| Crystal | Symmetry | System | Functional | Remark | Isotropic ¹³⁹La hyperfine coupling a [MHz] | Axial ¹³⁹La hyperfine coupling b (A∥ = a + 2b) [MHz] |
|---|---|---|---|---|---|---|
| hexagonal La2O3 | P-3m1 | Sc on La's site, charge -1, spin 1/2, about Cs symmetry, nucleus: La with 7 O at 2.34 to 2.84 Å, with the most spin | r²SCAN on HSE06 geometries | hardly checked against measurements for such a metal; the cell is far too small for this state; the orbital term is left out, and may be large; the isotropic part lacks core polarization | 12.5 | 4.59 |